Relaxed structures from a DFT study of N on O's site near the interface of amorphous Al2O3 on amorphous InGa3Zn2O8

They can include metastable forms and reference structures, such as a clean host or a free molecule. Learned potentials proposed many of the starting structures, and made any amorphous part.

A periodic cell (Al52Ga30In10NO157Zn20, charge +5), relaxed in HSE06:
270
Lattice="11 0 0 0 11 0 0 0 25.3497" pbc="T T T"
O 7.793 9.367 0.233
Ga 8.285 3.969 0.252
O 0.249 9.906 0.321
In 2.494 3.893 0.379
O 5.54 7.125 0.548
Zn 7.345 0.29 0.696
Zn 3.548 0.758 0.769
Ga 9.525 9.155 0.925
Ga 5.505 5.229 0.99
Ga 3.418 7.288 0.965
O 3.644 5.433 1.119
O 8.833 5.571 1.07
O 5.77 3.244 1.218
In 10.889 6.237 1.204
O 1.499 7.733 1.173
O 8.996 2.941 1.594
O 0.292 1.066 1.747
Zn 10.951 2.956 1.674
O 2.901 2.377 1.758
Zn 1.438 9.649 1.923
O 3.191 10.351 2.02
O 8.921 10.59 2.15
O 6.24 0.485 2.314
O 9.812 7.852 2.304
O 0.596 4.616 2.407
Ga 6.043 2.243 2.695
Zn 8.192 6.517 2.699
O 3.904 7.813 2.702
O 5.962 5.614 2.812
Ga 10.212 0.491 3.116
O 7.159 8.113 3.104
Zn 8.749 3.816 3.249
Ga 5.545 7.388 3.385
Ga 2.775 2.193 3.55
In 7.268 10.107 3.517
O 0.313 9.944 3.596
Ga 3.831 10.241 3.683
O 4.619 2.735 3.916
Ga 10.6 8.196 3.933
O 7.275 2.704 3.978
Zn 4.734 4.778 4
O 0.902 6.913 3.976
Ga 1.151 5.018 4.111
O 8.728 5.41 4.248
O 9.996 1.973 4.264
Zn 2.776 7.303 4.252
O 2.857 0.651 4.528
O 5.419 9.906 4.515
O 1.671 3.157 4.62
O 3.05 5.373 4.772
O 2.953 9.082 4.999
O 8.585 10.87 4.969
Zn 1.446 10.335 5.104
Ga 8.308 1.727 5.197
O 5.066 7.3 5.223
Ga 5.443 2.68 5.606
O 9.959 8.285 5.622
Zn 10.812 3.002 5.839
O 5.874 4.461 5.763
O 0.459 4.927 5.877
Ga 4.574 8.964 5.987
O 6.62 1.387 6.094
In 7.934 5.149 6.14
O 8.817 3.04 6.516
In 2.378 4.186 6.521
Zn 4.821 6.002 6.64
Zn 10.822 6.688 6.558
In 9.104 9.793 6.718
O 3.994 2.597 6.837
O 1.107 10.77 6.899
Zn 2.566 1.078 6.973
O 4.471 10.662 7.002
O 7.099 9.449 7.249
Ga 6.268 0.07 7.303
O 1.184 2.649 7.428
O 9.278 5.982 7.439
O 1.291 7.662 7.372
O 6.505 6.208 7.617
O 4.316 8.259 7.784
O 3.291 5.448 7.954
Ga 1 9.322 7.996
O 9.102 0.467 8.055
In 8.296 2.334 8.515
Ga 4.658 2.225 8.593
Zn 2.726 7.274 8.562
O 10.202 9.195 8.567
O 6.289 1.356 8.72
In 6.327 8.076 8.718
Ga 4 10.028 8.732
O 3.399 0.98 8.984
Ga 6.204 5.146 9.091
Zn 9.309 5.156 9.12
Ga 0.653 2.749 9.181
O 7.633 4.135 9.324
O 2.288 9.624 9.341
O 4.899 3.834 9.353
O 9.994 3.334 9.648
O 5.564 9.831 9.691
Ga 3.469 4.864 9.834
O 5.085 6.463 9.846
Ga 9.818 10.977 9.758
Ga 9.551 8.057 9.929
O 0.36 1.067 9.972
O 1.734 4.116 9.998
O 7.827 7.469 9.999
Zn 2.149 0.429 10.362
O 10.11 6.372 10.449
O 8.395 1.084 10.531
O 1.955 7.296 10.478
Zn 6.499 0.323 10.562
O 9.84 9.53 11.026
In 0.907 5.677 11.142
O 4.073 2.733 11.521
Ga 4.686 6.951 11.578
N 3.091 2.045 11.709
In 9.322 2.543 11.665
O 3.577 5.405 11.698
Zn 8.164 6.336 11.738
Ga 2.027 8.733 11.708
O 3.857 8.503 12.038
O 1.931 10.565 12.075
O 5.58 0.566 12.242
O 8.562 4.431 12.268
O 6.227 6.783 12.52
O 2.591 2.132 12.844
O 0.089 2.701 12.773
Ga 9.929 9.293 12.928
O 10.243 0.283 13.02
Ga 0.982 0.894 13.04
Zn 4.501 4.373 13.027
O 8.656 7.826 13.025
O 0.655 8.296 13.009
Zn 4.702 9.946 13.019
O 0.46 5.526 13.126
Ga 6.266 1.684 13.477
O 6.097 3.514 13.522
O 8.144 2.019 13.7
Al 7.853 3.972 13.814
Ga 6.963 7.95 13.772
Al 10.969 4.034 13.886
O 6.435 9.706 14.008
Al 0.719 6.947 14.168
Ga 9.364 0.668 14.714
O 3.421 9.121 14.665
O 9.561 9.749 14.744
O 1.726 0.693 14.835
O 9.476 4.168 14.83
O 7.434 5.449 14.8
O 4.243 5.447 14.903
O 2.194 6.591 15.021
O 5.502 1.168 15.155
Al 3.805 7.433 15.206
O 5.73 7.376 15.241
O 1.069 3.935 15.256
O 10.431 6.967 15.366
Al 2.193 10.089 15.429
Al 6.372 10.638 15.502
O 3.244 3.032 15.579
Al 2.652 4.814 15.617
Al 1.526 2.25 15.737
Al 5.861 5.534 15.654
Al 8.902 6.07 15.667
O 10.477 1.84 15.791
O 7.948 0.242 16.004
Al 9.95 8.623 16.016
O 8.299 7.785 16.132
O 0.744 9.303 16.089
Al 4.775 2.468 16.206
Al 9.638 3.313 16.486
O 5.818 3.879 16.483
O 5.696 9.523 16.654
Al 6.657 7.94 16.801
O 3.802 7.627 17.041
O 8.071 2.681 17.147
O 8.937 4.971 17.097
O 2.922 10.339 17.146
O 6.558 6.108 17.304
O 2.437 5.116 17.402
O 1.625 2.143 17.543
Al 7.243 4.248 17.498
Al 7.96 1 17.595
Al 4.264 9.244 17.606
O 4.367 1.727 17.75
Al 0.993 9.424 17.823
O 10.566 3.324 18.104
Al 2.734 6.727 18.133
Al 2.779 0.903 18.167
O 10.193 8.959 18.159
O 6.567 0.369 18.433
O 9.484 0.668 18.447
Al 1.181 4.257 18.391
O 1.424 7.854 18.387
Al 0.039 1.604 18.482
O 6.856 8.311 18.534
O 0.131 5.647 18.617
O 1.024 10.995 18.614
Al 9.463 4.973 19.007
Al 7.248 6.62 19.029
Al 10.719 7.318 19.082
O 7.537 4.599 19.204
O 8.99 6.731 19.179
Al 5.231 1.328 19.315
O 4.585 9.217 19.363
Al 9.528 10.158 19.406
Al 6.441 9.785 19.592
O 3.516 6.578 19.695
O 3.426 0.724 19.785
O 1.956 4.107 20.02
O 0.626 1.788 20.163
O 6.056 2.646 20.235
O 5.973 6.228 20.174
O 8.062 10.07 20.275
Al 1.074 0.043 20.536
Al 6.173 4.466 20.609
Al 4.912 7.6 20.588
O 2.127 9.62 20.62
O 5.644 0.175 20.677
O 9.863 4.574 20.696
Al 3.012 5.34 20.832
O 0.156 7.384 20.778
Al 3.844 10.241 20.847
O 10.525 10.243 20.804
O 6.277 8.661 21.186
Al 1.369 2.913 21.253
O 4.407 4.396 21.374
Al 6.665 1.527 21.629
Al 0.11 5.708 21.61
Al 1.711 8.084 21.564
O 3.696 8.265 21.776
O 1.9 6.201 21.887
Al 7.625 9.54 21.929
O 8.324 2.263 21.996
Al 8.879 4.104 22.119
O 7.226 4.766 22.065
O 1.035 0.376 22.3
O 2.725 2.343 22.261
O 0.546 3.947 22.388
Al 10.639 10.165 22.646
O 3.909 10.847 22.597
Al 4.187 3.225 22.678
O 9.121 9.017 22.736
O 7.037 0.029 22.79
O 5.651 2.279 22.897
O 9.843 5.89 22.858
Al 2.495 0.761 23.11
O 5.052 6.421 23.112
O 0.851 8.804 23.051
Al 6.582 5.744 23.407
Al 4.254 7.906 23.434
Al 9.306 7.413 23.547
Al 8.751 1.706 23.639
Al 5.401 10.817 23.59
O 10.039 0.514 23.94
O 9.315 3.551 23.922
O 7.598 7.109 23.936
O 5.486 9.094 24.016
Al 0.077 3.978 24.062
O 4.076 3.409 24.423
O 2.94 8.009 24.601
O 2.136 0.528 24.773
Al 5.743 2.565 24.807
O 6.64 4.582 24.791
Al 1.094 8.402 24.8
O 7.538 1.925 24.909
O 5.186 0.804 25.038
O 0.914 5.175 25.014
O 10.302 7.723 24.979
Al 6.637 8.174 25.02
O 0.605 2.624 25.067
Al 0.43 0.766 25.287

A periodic cell (Al52Ga30In10NO157Zn20, charge +4, net moment 1 μB), relaxed in HSE06:
270
Lattice="11 0 0 0 11 0 0 0 25.3497" pbc="T T T"
Ga 8.261 3.97 0.231
O 7.813 9.38 0.212
O 5.474 7.098 0.325
O 0.234 9.904 0.317
In 2.472 3.884 0.367
Zn 7.396 0.303 0.702
Zn 3.529 0.742 0.75
Ga 5.486 5.24 0.935
Ga 9.523 9.151 0.938
O 8.81 5.583 1.021
Ga 3.372 7.283 0.955
O 3.627 5.432 1.089
O 5.791 3.262 1.195
In 10.872 6.231 1.2
O 1.477 7.73 1.159
O 8.966 2.949 1.58
O 2.901 2.371 1.726
Zn 10.916 2.933 1.675
O 0.276 1.05 1.75
Zn 1.412 9.665 1.929
O 3.195 10.286 1.938
O 8.92 10.6 2.141
O 6.238 0.465 2.273
O 9.804 7.848 2.306
O 0.582 4.594 2.368
O 3.929 7.826 2.647
Ga 6.043 2.219 2.656
O 5.972 5.654 2.728
Zn 8.176 6.501 2.678
O 7.15 8.139 2.984
Ga 10.206 0.479 3.147
Zn 8.739 3.787 3.263
Ga 5.556 7.413 3.366
Ga 2.77 2.175 3.522
In 7.267 10.113 3.517
O 0.311 9.938 3.608
Ga 3.826 10.192 3.613
O 7.273 2.646 3.947
O 4.621 2.703 3.863
Zn 4.759 4.742 3.9
O 0.904 6.911 3.905
Ga 10.604 8.184 3.944
Ga 1.168 5.012 4.055
O 9.986 1.998 4.249
O 8.695 5.403 4.226
Zn 2.786 7.28 4.198
O 2.837 0.594 4.405
O 5.41 9.895 4.471
O 1.67 3.128 4.605
O 3.047 5.348 4.554
O 8.636 10.858 4.938
O 2.958 9.047 4.96
Zn 1.48 10.325 5.124
Ga 8.307 1.71 5.204
O 5.106 7.334 5.173
Ga 5.45 2.639 5.555
O 9.992 8.273 5.642
O 5.904 4.423 5.656
Zn 10.782 3.049 5.844
O 0.464 4.938 5.811
Ga 4.561 8.976 5.982
O 6.623 1.343 6.072
In 7.924 5.153 6.142
In 2.397 4.168 6.44
O 8.804 3.039 6.503
Zn 4.852 5.973 6.49
Zn 10.856 6.669 6.603
In 9.139 9.8 6.729
O 3.985 2.547 6.757
O 1.13 10.692 6.931
O 4.475 10.665 6.991
Zn 2.449 1.104 7.116
O 7.125 9.449 7.223
Ga 6.267 0.056 7.336
O 1.141 2.684 7.444
O 9.292 5.949 7.429
O 1.302 7.588 7.498
O 3.398 5.457 7.606
O 6.49 6.213 7.557
O 4.29 8.29 7.776
O 9.089 0.489 8.049
Ga 1.052 9.259 8.084
Ga 4.639 2.243 8.505
In 8.265 2.365 8.523
Zn 2.839 7.035 8.554
O 10.219 9.217 8.58
O 6.274 1.405 8.696
In 6.315 8.08 8.69
Ga 3.977 10.015 8.722
O 3.374 1.022 8.964
Ga 6.012 5.173 9.016
Zn 9.162 5.202 9.148
Ga 0.584 2.773 9.199
O 7.484 4.169 9.235
O 4.72 3.865 9.299
O 2.291 9.68 9.432
O 9.918 3.371 9.645
O 5.591 9.897 9.614
Ga 9.82 0.004 9.753
O 5.125 6.579 9.836
Ga 9.531 8.102 9.939
O 0.355 1.087 9.964
O 7.82 7.518 9.984
O 1.661 4.099 10.083
Zn 2.189 0.528 10.449
O 10.055 6.399 10.443
O 8.386 1.109 10.523
Ga 3.438 4.234 10.527
O 1.987 7.287 10.462
Zn 6.49 0.358 10.552
O 9.831 9.565 11.035
In 0.852 5.754 11.119
O 4.021 2.849 11.649
Ga 4.698 6.97 11.563
Ga 2.045 8.752 11.638
In 9.317 2.542 11.696
Zn 8.12 6.362 11.732
N 3.004 1.975 11.764
O 3.622 5.452 11.905
O 3.872 8.531 12.019
O 1.879 10.533 12.093
O 5.594 0.577 12.236
O 8.525 4.444 12.256
O 6.237 6.816 12.526
O 0.081 2.712 12.785
Ga 9.956 9.3 12.933
O 10.254 0.297 13.04
O 2.6 1.974 12.992
O 8.663 7.846 13.031
O 0.658 8.273 12.978
Zn 4.698 9.969 13
Ga 1.009 0.884 13.087
O 0.497 5.521 13.122
Zn 4.452 4.344 13.254
Ga 6.255 1.704 13.471
O 6.105 3.525 13.592
O 8.147 2.028 13.693
Al 7.859 3.984 13.821
Ga 6.968 7.976 13.767
Al -0.001 4.04 13.895
O 6.434 9.726 13.997
Al 0.744 6.948 14.155
Ga 9.38 0.672 14.72
O 3.432 9.112 14.697
O 9.491 4.183 14.821
O 7.442 5.45 14.826
O 9.597 9.75 14.758
O 1.69 0.666 14.927
O 4.251 5.469 15.006
O 2.201 6.595 15.047
O 5.507 1.183 15.162
Al 3.818 7.435 15.246
O 1.064 3.952 15.307
O 10.447 6.958 15.349
O 5.755 7.385 15.259
Al 2.194 10.069 15.455
Al 6.382 10.656 15.488
O 3.254 3.061 15.601
Al 2.642 4.843 15.684
Al 5.886 5.549 15.702
Al 8.92 6.072 15.664
O 10.483 1.85 15.809
Al 1.538 2.254 15.757
O 7.959 0.247 15.996
Al 9.982 8.609 16.012
O 0.762 9.252 16.12
Al 4.783 2.471 16.226
O 8.33 7.785 16.154
Al 9.657 3.327 16.48
O 5.824 3.883 16.525
O 5.723 9.541 16.64
Al 6.68 7.963 16.804
O 8.091 2.682 17.125
O 8.956 4.977 17.097
O 3.84 7.637 17.083
O 2.908 10.333 17.162
O 6.585 6.113 17.331
Al 7.271 4.239 17.503
O 2.471 5.138 17.467
Al 7.966 1.005 17.587
O 1.633 2.172 17.572
Al 4.29 9.281 17.597
O 4.36 1.707 17.758
Al 1.034 9.406 17.852
O 10.561 3.329 18.117
Al 2.773 0.9 18.191
Al 2.819 6.743 18.226
O 10.227 8.943 18.193
O 6.582 0.397 18.441
O 9.485 0.658 18.44
Al 1.192 4.252 18.403
O 1.466 7.837 18.437
Al 0.031 1.607 18.476
O 6.868 8.325 18.535
O 1.024 0.003 18.61
O 0.139 5.64 18.632
Al 9.474 4.962 19.011
Al 7.261 6.647 19.024
Al 10.738 7.309 19.096
O 7.579 4.549 19.207
O 9 6.724 19.195
Al 5.223 1.305 19.323
O 4.596 9.412 19.304
Al 9.524 10.147 19.399
Al 6.408 9.771 19.593
O 3.399 0.761 19.829
O 3.576 6.561 19.799
O 1.95 4.088 20.044
O 0.594 1.786 20.168
O 6.046 2.645 20.23
O 6.051 6.182 20.197
O 8.052 10.059 20.262
Al 1.068 0.045 20.523
Al 6.224 4.429 20.588
O 2.101 9.609 20.599
O 5.678 0.197 20.71
O 9.875 4.575 20.706
O 0.164 7.371 20.798
Al 3.831 10.198 20.824
O 10.513 10.251 20.802
Al 3.001 5.303 20.857
Al 5.045 7.362 21.04
O 6.291 8.657 21.217
Al 1.345 2.894 21.264
O 4.424 4.397 21.413
Al 6.68 1.526 21.597
Al 0.115 5.702 21.623
Al 1.721 8.081 21.566
O 3.683 8.343 21.814
O 1.909 6.19 21.917
Al 7.646 9.561 21.922
O 8.327 2.27 21.973
Al 8.894 4.098 22.122
O 7.234 4.748 22.073
O 1.028 0.376 22.289
O 2.707 2.34 22.274
O 0.534 3.936 22.4
Al 10.64 10.168 22.635
O 3.908 10.855 22.585
Al 4.186 3.185 22.664
O 9.132 9.021 22.729
O 7.099 0.058 22.804
O 5.152 6.622 22.799
O 5.639 2.22 22.89
O 9.84 5.886 22.866
O 0.849 8.809 23.05
Al 2.488 0.747 23.099
Al 6.591 5.779 23.364
Al 9.314 7.419 23.537
Al 4.253 8.018 23.481
Al 8.716 1.673 23.612
Al 5.416 10.903 23.553
O 10.028 0.514 23.932
O 9.299 3.541 23.918
O 7.595 7.137 23.904
O 5.502 9.175 24.02
Al 0.058 3.97 24.069
O 4.085 3.443 24.4
O 2.921 8.006 24.595
O 6.602 4.613 24.738
O 2.113 0.521 24.758
Al 5.729 2.57 24.803
Al 1.069 8.407 24.798
O 7.524 1.936 24.897
O 5.159 0.834 25.029
O 0.903 5.175 25.002
O 10.294 7.722 24.975
Al 6.65 8.215 24.991
O 0.59 2.619 25.071
Al 0.413 0.763 25.285

A periodic cell (Al52Ga30In10NO157Zn20, charge +4, net moment 1 μB), relaxed in HSE06:
270
Lattice="11 0 0 0 11 0 0 0 25.3497" pbc="T T T"
O 7.792 9.382 0.237
Ga 8.294 3.982 0.268
O 0.241 9.916 0.317
In 2.498 3.909 0.395
O 5.546 7.135 0.562
Zn 7.348 0.312 0.713
Zn 3.549 0.764 0.774
Ga 9.522 9.163 0.932
Ga 5.502 5.236 1.018
Ga 3.419 7.309 0.975
O 3.643 5.453 1.117
O 8.844 5.584 1.075
O 5.766 3.251 1.241
In 10.898 6.247 1.219
O 1.496 7.743 1.174
O 9.023 2.95 1.591
Zn 10.972 2.958 1.68
O 0.296 1.065 1.757
O 2.917 2.384 1.759
Zn 1.418 9.668 1.927
O 3.2 10.297 1.953
O 8.921 10.608 2.15
O 6.231 0.501 2.32
O 9.814 7.862 2.304
O 0.628 4.615 2.395
Ga 6.026 2.256 2.736
Zn 8.193 6.503 2.715
O 3.904 7.816 2.714
O 5.959 5.622 2.831
Ga 10.204 0.508 3.134
O 7.173 8.111 3.088
Zn 8.782 3.79 3.273
Ga 5.552 7.404 3.399
In 7.269 10.11 3.506
Ga 2.791 2.198 3.555
O 0.3 9.949 3.598
Ga 3.83 10.182 3.625
Ga 10.598 8.198 3.942
O 4.618 2.738 3.969
O 7.297 2.709 3.965
O 0.889 6.904 3.962
Zn 4.768 4.789 4.067
Ga 1.163 5 4.112
O 9.974 1.987 4.279
O 8.72 5.398 4.262
Zn 2.768 7.282 4.264
O 2.873 0.61 4.437
O 5.417 9.831 4.447
O 1.665 3.135 4.62
O 3.033 5.359 4.766
O 2.952 9.063 4.987
O 8.558 10.885 4.973
Zn 1.478 10.351 5.082
Ga 8.261 1.737 5.223
O 5.067 7.268 5.224
O 9.921 8.277 5.616
Ga 5.333 2.671 5.726
O 5.835 4.446 5.813
Zn 10.77 3.009 5.869
O 0.445 4.915 5.86
Ga 4.588 8.947 5.968
O 6.577 1.404 6.121
In 7.904 5.141 6.151
O 8.78 3.037 6.545
In 2.357 4.176 6.539
Zn 10.795 6.667 6.548
Zn 4.793 6.028 6.707
In 9.065 9.792 6.712
O 3.891 2.583 6.909
O 4.498 10.615 6.945
O 1.034 10.775 6.855
Zn 2.469 1.106 7.028
Ga 6.248 0.088 7.348
O 7.077 9.458 7.264
O 1.108 2.653 7.434
O 9.283 5.931 7.446
O 1.248 7.651 7.354
O 6.527 6.251 7.597
O 4.304 8.222 7.763
O 3.221 5.51 7.935
Ga 0.948 9.318 7.942
O 9.013 0.467 8.061
In 8.245 2.343 8.559
Zn 2.668 7.316 8.601
O 10.165 9.203 8.558
In 6.309 8.094 8.748
Ga 3.968 9.994 8.663
O 6.23 1.359 8.778
Ga 4.56 2.192 8.836
O 3.313 0.862 8.865
O 4.922 3.94 9.104
Zn 9.333 5.137 9.142
Ga 6.253 5.206 9.087
Ga 0.635 2.718 9.207
O 2.259 9.54 9.269
O 7.643 4.155 9.377
O 9.982 3.305 9.692
O 5.509 9.835 9.681
Ga 9.766 10.967 9.745
Ga 3.465 4.834 9.758
O 0.322 1.012 9.934
O 1.699 4.14 9.916
O 5.13 6.495 9.868
Ga 9.551 8.053 9.933
O 7.836 7.463 9.992
Zn 2.088 0.302 10.331
O 10.123 6.373 10.455
O 1.977 7.268 10.536
Zn 6.46 0.305 10.579
O 8.371 1.075 10.562
O 4.028 2.541 10.877
O 9.822 9.534 11.025
In 0.913 5.638 11.138
N 2.982 1.872 11.332
O 3.627 5.263 11.63
Ga 4.72 6.818 11.642
In 9.365 2.501 11.699
Zn 8.186 6.331 11.754
Ga 2.07 8.663 11.801
O 1.975 10.495 12.108
O 3.88 8.365 12.158
O 5.559 0.525 12.261
O 8.579 4.403 12.273
O 6.302 6.786 12.518
O 2.807 2.134 12.617
Zn 4.369 3.734 12.55
O 0.167 2.717 12.769
Ga 9.965 9.318 12.915
O 10.349 0.315 13.031
Ga 1.125 0.95 13.013
O 8.692 7.835 13.037
O 0.648 8.288 13.033
O 0.458 5.522 13.122
Zn 4.678 9.912 13.055
O 6.039 3.448 13.421
Ga 6.292 1.62 13.486
O 8.157 2.007 13.713
Al 7.811 3.954 13.787
Ga 6.989 7.978 13.763
Al 10.983 4.035 13.896
O 6.463 9.734 14.015
Al 0.705 6.935 14.168
Ga 9.421 0.677 14.709
O 3.437 9.129 14.7
O 9.564 9.764 14.722
O 1.79 0.73 14.823
O 9.482 4.163 14.828
O 7.428 5.412 14.803
O 2.163 6.621 15.034
O 4.223 5.567 15.106
O 5.532 1.172 15.179
Al 3.813 7.414 15.23
O 5.787 7.414 15.238
O 1.074 3.957 15.277
O 10.427 6.967 15.367
Al 2.204 10.111 15.431
Al 6.406 10.646 15.518
O 3.259 3.058 15.563
Al 2.663 4.852 15.633
Al 1.556 2.275 15.737
Al 5.865 5.557 15.663
Al 8.9 6.063 15.656
O 10.507 1.847 15.803
O 7.987 0.246 16.017
Al 9.953 8.629 15.985
O 8.319 7.79 16.144
O 0.735 9.345 16.095
Al 4.789 2.489 16.193
Al 9.661 3.327 16.483
O 5.851 3.878 16.471
O 5.716 9.548 16.671
Al 6.672 7.957 16.799
O 8.952 4.985 17.102
O 3.811 7.66 17.064
O 8.1 2.694 17.158
O 2.931 10.364 17.15
O 6.575 6.121 17.311
O 2.425 5.136 17.425
O 1.642 2.144 17.539
Al 7.259 4.258 17.493
Al 7.984 1.015 17.598
Al 4.274 9.271 17.606
O 4.383 1.75 17.748
Al 0.986 9.441 17.829
O 10.588 3.34 18.106
Al 2.741 6.751 18.136
Al 2.798 0.92 18.165
O 10.198 8.978 18.19
O 6.588 0.392 18.442
Al 1.176 4.291 18.407
O 1.424 7.871 18.392
O 9.501 0.688 18.463
Al 0.06 1.619 18.479
O 6.861 8.327 18.539
O 1.034 0.006 18.628
O 0.123 5.671 18.639
Al 9.459 4.994 19.015
Al 7.247 6.634 19.027
Al 10.715 7.343 19.094
O 7.54 4.612 19.206
O 8.986 6.75 19.2
Al 5.247 1.352 19.312
O 4.593 9.242 19.37
Al 9.538 10.179 19.42
Al 6.451 9.803 19.593
O 3.517 6.6 19.703
O 3.442 0.749 19.785
O 1.956 4.13 20.034
O 0.639 1.806 20.166
O 6.061 2.667 20.244
O 5.975 6.247 20.179
O 8.069 10.086 20.285
Al 1.079 0.06 20.543
Al 6.178 4.486 20.615
Al 4.913 7.625 20.581
O 2.141 9.643 20.637
O 5.654 0.198 20.68
O 9.864 4.585 20.702
Al 3.016 5.361 20.84
O 0.163 7.404 20.789
Al 3.858 10.272 20.847
O 10.531 10.262 20.82
O 6.278 8.68 21.192
Al 1.375 2.93 21.261
O 4.41 4.415 21.381
Al 6.665 1.546 21.638
Al 0.112 5.723 21.614
Al 1.721 8.101 21.574
O 3.702 8.267 21.786
O 1.902 6.215 21.898
Al 7.627 9.556 21.936
O 8.326 2.278 22.006
Al 8.883 4.124 22.129
O 7.228 4.782 22.075
O 1.04 0.398 22.307
O 2.733 2.361 22.268
O 0.546 3.96 22.396
O 3.917 10.864 22.6
Al 4.193 3.246 22.689
O 9.122 9.031 22.744
Al 10.644 10.183 22.656
O 7.036 0.043 22.797
O 5.658 2.303 22.907
O 9.838 5.905 22.855
Al 2.502 0.778 23.116
O 5.052 6.419 23.139
O 0.857 8.823 23.058
Al 6.584 5.749 23.427
Al 4.257 7.909 23.443
Al 8.753 1.724 23.648
Al 9.306 7.425 23.554
Al 5.405 10.825 23.6
O 10.04 0.531 23.944
O 9.319 3.566 23.93
O 7.6 7.118 23.948
O 5.488 9.101 24.023
Al 0.083 3.983 24.071
O 4.078 3.423 24.433
O 2.941 8.019 24.605
O 2.136 0.537 24.775
Al 5.745 2.582 24.825
O 6.645 4.586 24.81
Al 1.095 8.412 24.806
O 7.541 1.938 24.919
O 5.186 0.818 25.039
O 0.915 5.184 25.018
O 10.305 7.731 24.98
Al 6.639 8.183 25.033
O 0.612 2.628 25.072
Al 0.432 0.774 25.293
